Within the learned potential PET-MAD, at its own relaxed structure and not DFT's, AsCaInO₅ (space group P2₁2₁2₁, no. 19) is found to have an equilibrium volume predicted by a machine-learned interatomic potential of 13.76 A^3/atom, a MLIP formation energy (MLIP-relaxed structures) of -2.081 eV atom⁻¹ and a formation energy with respect to competing phases, with relaxations and energies from the same ML interatomic potential of 61 meV per atom. Within the learned potential PET-OMATPES, at its own relaxed structure and not DFT's, TiCo5Bi (space group P3) is found to have an equilibrium volume predicted by a machine-learned interatomic potential of 13.98 A^3/atom, a MLIP formation energy (MLIP-relaxed structures) of -0.007 eV atom⁻¹ and a formation energy with respect to competing phases, with relaxations and energies from the same ML interatomic potential of 115 meV per atom. GeTaV (space group Pnma, no. 62) was studied in the learned potential PET-OMATPES, at its own relaxed structure and not DFT's, where its equilibrium volume predicted by a machine-learned interatomic potential equals 15.17 A^3/atom, its MLIP formation energy (MLIP-relaxed structures) equals -0.470 eV atom⁻¹ and its formation energy with respect to competing phases, with relaxations and energies from the same ML interatomic potential equals -40 meV per atom. LaCo2F7 (space group Cc) was studied in the learned potential PET-OMATPES, at its own relaxed structure and not DFT's, where its equilibrium volume predicted by a machine-learned interatomic potential equals 11.84 A^3/atom, its MLIP formation energy (MLIP-relaxed structures) equals -3.086 eV atom⁻¹ and its formation energy with respect to competing phases, with relaxations and energies from the same ML interatomic potential equals 77 meV per atom. Within the learned potential PET-MAD, at its own relaxed structure and not DFT's, AlBHfO₅ (space group P1̄, no. 2) is found to have an equilibrium volume predicted by a machine-learned interatomic potential of 9.81 A^3/atom, a MLIP formation energy (MLIP-relaxed structures) of -3.169 eV atom⁻¹ and a formation energy with respect to competing phases, with relaxations and energies from the same ML interatomic potential of 116 meV per atom. InGaO2 (space group I-43m) was studied in the learned potential PET-MAD, at its own relaxed structure and not DFT's, where its equilibrium volume predicted by a machine-learned interatomic potential equals 16.56 A^3/atom, its MLIP formation energy (MLIP-relaxed structures) equals -1.501 eV atom⁻¹ and its formation energy with respect to competing phases, with relaxations and energies from the same ML interatomic potential equals 194 meV per atom. GeMn₂ (space group P4/nmm, no. 129) was studied in the learned potential PET-OMATPES, at its own relaxed structure and not DFT's, where its equilibrium volume predicted by a machine-learned interatomic potential equals 15.16 A^3/atom, its MLIP formation energy (MLIP-relaxed structures) equals -0.268 eV atom⁻¹ and its formation energy with respect to competing phases, with relaxations and energies from the same ML interatomic potential equals 0.0 meV per atom. Within the learned potential PET-MAD, at its own relaxed structure and not DFT's, Ga2Sn2O7 (space group C2/m) is found to have an equilibrium volume predicted by a machine-learned interatomic potential of 11.21 A^3/atom, a MLIP formation energy (MLIP-relaxed structures) of -1.904 eV atom⁻¹ and a formation energy with respect to competing phases, with relaxations and energies from the same ML interatomic potential of 60 meV per atom. Within the learned potential PET-MAD, at its own relaxed structure and not DFT's, ZnPd2SiO5 (space group Cc) is found to have an equilibrium volume predicted by a machine-learned interatomic potential of 11.58 A^3/atom, a MLIP formation energy (MLIP-relaxed structures) of -1.426 eV atom⁻¹ and a formation energy with respect to competing phases, with relaxations and energies from the same ML interatomic potential of 221 meV per atom. Within the learned potential PET-MAD, at its own relaxed structure and not DFT's, Ir₂Sn₂Zn₃ (space group P6₃/mmc, no. 194) is found to have an equilibrium volume predicted by a machine-learned interatomic potential of 17.67 A^3/atom, a MLIP formation energy (MLIP-relaxed structures) of -0.309 eV atom⁻¹ and a formation energy with respect to competing phases, with relaxations and energies from the same ML interatomic potential of -7 meV per atom. Within the learned potential PET-OMATPES, at its own relaxed structure and not DFT's, Hf₃Mn₃Sn₅ (space group P6₃/mmc, no. 194) is found to have an equilibrium volume predicted by a machine-learned interatomic potential of 20.01 A^3/atom, a MLIP formation energy (MLIP-relaxed structures) of -0.244 eV atom⁻¹ and a formation energy with respect to competing phases, with relaxations and energies from the same ML interatomic potential of 34 meV per atom. AlNb (space group Cmmm, no. 65) was studied in the learned potential PET-MAD, at its own relaxed structure and not DFT's, where its equilibrium volume predicted by a machine-learned interatomic potential equals 16.61 A^3/atom, its MLIP formation energy (MLIP-relaxed structures) equals -0.340 eV atom⁻¹ and its formation energy with respect to competing phases, with relaxations and energies from the same ML interatomic potential equals 55 meV per atom.